Computed values

Calculations on the (112) surface plane of Pd3Se (space group Cmcm, No. 63) with BEEF-vdW, on RPBE's structures yield a BEEF-vdW adsorption energy of CH3 of 1.02 eV.